{"compound": "CaRhAl5 intermetallic", "space_group": "P4/mmm", "system": "Pb replacing Al (12-fold site), substituted fraction x = 1/20", "method": "r²SCAN", "substitution energy [eV]": 0.0}
{"compound": "gold indium antimonide Au3In5Sb", "space_group": "Imm2", "system": "(010) surface plane, 20.9 Å thick film", "method": "PET-MAD-S 1.6 (machine-learned potential)", "surface energy [J/m²]": 0.6}
{"compound": "Ru6Pt", "space_group": "C2/m", "method": "PET-OMAD-S (machine-learned potential)", "bulk modulus [GPa]": 317}
{"compound": "SiS", "space_group": "Cmc21", "system": "sheet, 1 layer", "method": "rVV10", "ionization potential [eV]": 5.1}
{"compound": "YPt2Cu2 intermetallic", "space_group": "I4/mmm", "system": "neutral Cu self-interstitial, 25-atom supercell", "method": "vdW-DF-C09", "density of states within about 0.4 eV of the Fermi level [states/eV per atom]": 0.377}
{"compound": "lithium phosphide LiP", "space_group": "P2_1/c", "system": "Mg replacing Li (9-fold site), substituted fraction x = 1/32", "method": "HSE06", "substitution energy [eV]": 1.5}
{"compound": "perovskite KTaO3", "system": "Li replacing Ta, substituted fraction x = 1/8", "method": "PET-OMat-S (machine-learned potential)", "substitution energy [eV]": 12.0}
{"compound": "RuIrCo3", "space_group": "Imm2", "system": "(010) surface, 7.1 Å film", "method": "HISS", "remark": "doubtful", "work function [eV]": 4.4}
{"compound": "VCo3", "space_group": "Pm-3m", "system": "Ti substituting for V, 1 in 8", "method": "r²SCAN", "density of states within about 0.4 eV of the Fermi level [states/eV per atom]": 0.815}
{"compound": "titanium gold nitride Ti4AuN3", "space_group": "P6_3/mmc", "method": "HSE06", "formation energy [eV per atom]": -1.5}
{"compound": "Ba2Sr2Zn intermetallic", "space_group": "I4/mmm", "method": "PET-OMAD-S (machine-learned potential)", "shear modulus (Hill average) [GPa]": 9.31, "Young's modulus (Hill average) [GPa]": 22.51, "elastic constant C11 [GPa]": 29.64, "elastic constant C12 [GPa]": 3.47, "elastic constant C13 [GPa]": 7.86, "elastic constant C33 [GPa]": 19.49}
{"compound": "cubic perovskite BaMoO3", "system": "Ag replacing Mo, substituted fraction x = 1/8", "method": "r²SCAN+rVV10", "remark": "doubtful", "substitution energy [eV]": 4.1}
{"compound": "indium gallium aluminum selenide In2GaAlSe6", "space_group": "C2/c", "method": "HSEsol", "theoretical smallest direct gap [eV]": 1.369, "hole mass (harmonic mean over directions) [m_e]": 1.797}
{"compound": "barium hafnium nitride BaHf3N4", "space_group": "P6_3/mmc", "system": "Bi replacing Hf (site 2 of 2), substituted fraction x = 1/18", "method": "optPBE-vdW", "remark": "doubtful: it includes the strain energy of another functional's geometry", "substitution energy [eV]": 6.2}
{"compound": "MnFeAl2 intermetallic", "space_group": "Cmcm", "method": "PBEsol+DMFT", "largest lasting moment of a d shell in the paramagnet [μB]": 2.153, "largest instantaneous moment of a d shell [μB]": 2.625}
{"compound": "barium silver chromium telluride BaAgCrTe3", "space_group": "P2_1/m", "system": "(001) surface plane, 9.5 Å thick film", "method": "vdW-DF2", "remark": "doubtful: it includes the strain energy of another functional's geometry", "surface energy [J/m²]": 0.2}
{"compound": "CaCu2Zn3 intermetallic", "space_group": "P6/mmm", "system": "neutral vacant Zn site, 36 atoms per supercell, pure elements as reference", "method": "PET-OMat-S (machine-learned potential)", "formation energy [eV]": 1.0}
{"compound": "Ca2LaRh intermetallic", "space_group": "Cmcm", "system": "(110) surface plane, 11.2 Å thick film", "method": "HSE06", "theoretical band gap [eV]": 0.0}
{"compound": "zirconium niobium nitride ZrNb2N3", "space_group": "P-6m2", "system": "O replacing N (site 1 of 3), substituted fraction x = 1/24", "method": "AM05", "density of states within about 0.4 eV of the Fermi level [states/eV per atom]": 0.304}
{"compound": "SrScSb", "space_group": "I4/mmm", "method": "optB86b-vdW", "density of states within about 0.4 eV of the Fermi level [states/eV per atom]": 1.138}
{"compound": "zirconium tin telluride ZrSnTe10", "space_group": "Amm2", "method": "rev-vdW-DF2", "formation energy [eV per atom]": -0.2}
{"compound": "Zn5S4Se(100) surface", "space_group": "I-4m2", "system": "5.7 Å thick film", "method": "PBEsol+D3(BJ)", "remark": "doubtful: it includes the strain energy of another functional's geometry", "surface energy [J/m²]": 0.9}
{"compound": "HfZrTiPtAu2Al3", "space_group": "Pm", "method": "r²SCAN-L", "remark": "doubtful: it includes the strain energy of another functional's geometry", "energy of mixing from HfZr2PtAu2Al3 and HfTi2PtAu2Al3 in the Amm2 structure [meV/atom]": 0.915}
{"compound": "Ru2Ni3CuAl6", "space_group": "P4mm", "system": "neutral Ru vacancy (site 1 of 2), 48-atom cell, from the pure elements", "method": "HSE06", "remark": "doubtful: it includes the strain energy of another functional's geometry", "formation energy [eV]": 1.8}